DFT results

r²SCAN+rVV10 with HSE06 band edges gives hydrogen in an interstitial position (H_i) in CaF6Sn2 (space group P-1) (under the most favorable growth conditions for the defect) a formation energy (E_F = E_g/2) of 1.61 eV.
r²SCAN with HSE06 band edges gives a vacant copper site (Va_Cu) in CuN2P (space group I-42d) (equilibrated with the crystal's decomposition phases) (remark: further charges may be stable) a formation energy (E_F = E_g/2) of -0.68 eV.